* TiN(001)/a-Ta2O5/TiN(001) stack with 5.2 extra O atoms per nm², mean line of the regular Ti atoms inside the electrode in a stack: PBEsol on r²SCAN geometries (remark: one small model of the interface) standard deviation of the initial-state Ti 2p core-level shift across atoms 0.02 eV